First-principles data

At the r2SCAN level, CuGaGeTe4 (I-4) shows a shear modulus of 23 GPa and a Young's modulus of 56 GPa.

According to PBE0, TmBiO3 (R3c) (remark: 4f moments left out) has a net magnetic moment of 0.0 μB/atom.

At the G0W0@r2SCAN level, TiGeO4 (No. 65) shows a computed least direct gap by G0W0, before the exciton of 3.21 eV.

At the r2SCAN level, Mg2Ir2Ge (magnesium iridium germanide) (No. 71) shows a root-mean-square Fermi velocity of 7.29 10⁵ m/s, a plasma frequency along a of 6.84 eV, a plasma frequency along b of 5.23 eV and a plasma frequency along c of 4.19 eV.

According to r2SCAN, the La-Au-Zn compound LaAu9Zn3 (No. 12) has a density of 14.81 g/cm³, an energy above competing phases of -1 meV/atom, a cohesive energy of 3.36 eV/atom and a states at Fermi level of 0.32 per eV per atom.

At the Boltzmann equation in PET-MAD, on a structure that the potential relaxed and DFT didn't level, CaMg2Al2N4 (P1) (temperature: 300, grain: 20) shows a mean lattice thermal conductivity at 300 K by the Boltzmann equation in a learned potential of 5.10 W/(m K), a lattice thermal conductivity in its best direction at 300 K by the Boltzmann equation in a learned potential of 5.75 W/(m K), a lattice thermal conductivity in its worst direction at 300 K by the Boltzmann equation in a learned potential of 4.19 W/(m K), a ratio of the best direction's lattice thermal conductivity to the worst's at 300 K by the Boltzmann equation in a learned potential of 1.37, a mean lattice thermal conductivity with one isotope of each element at 300 K by the Boltzmann equation in a learned potential of 5.17 W/(m K) and a mean width of the phonons, as a share of their frequency, at 300 K by the Boltzmann equation in a learned potential of 1.65 %.

At the r2SCANh level, Ba2Ta2O7 (Cmcm) shows an electronic permittivity of 4.13, a lowest optical vibration at Γ of 21 cm⁻¹ and a highest vibration at Γ, with the longitudinal shift of 884 cm⁻¹.

According to r2SCAN, the Gd-Cd-Sn compound GdCdSn (No. 189) has a volume of 26 Å³/atom.

At the r2SCAN level, NiPdSi2 (nickel palladium silicide) (No. 26) shows a shear modulus of 77 GPa and a Young's modulus of 202 GPa.

At the Boltzmann equation in r2SCAN+rVV10, with Hg's mass set to 112.4 level, CuHg2AlTe4 (I-4) (temperature: 300, mass of: Hg, mass: 112.4) shows a mean lattice thermal conductivity at 300 K by the Boltzmann equation in r2SCAN, with one element's mass changed of 1.56 W/(m K), a lattice thermal conductivity in its best direction at 300 K by the Boltzmann equation in r2SCAN, with one element's mass changed of 1.58 W/(m K), a lattice thermal conductivity in its worst direction at 300 K by the Boltzmann equation in r2SCAN, with one element's mass changed of 1.55 W/(m K), a ratio of the best direction's lattice thermal conductivity to the worst's at 300 K by the Boltzmann equation in r2SCAN, with one element's mass changed of 1.02, a mean lattice thermal conductivity with one isotope of each element at 300 K by the Boltzmann equation in r2SCAN, with one element's mass changed of 1.57 W/(m K) and a mean width of the phonons, as a share of their frequency, at 300 K by the Boltzmann equation in r2SCAN, with one element's mass changed of 3.70 %.

At the r2SCAN+rVV10 level, monazite-type thorium(IV) silicate shows a density of 7.28 g/cm³, an energy above competing phases of -16 meV/atom and a cohesive energy of 7.43 eV/atom. Experiment gives it a density of 7.18 g/cm³ (huttonite, synthetic, X-ray density).

According to r2SCAN, Ca2YSe3 (P-3m1) has a formation energy of -2.2 eV/atom.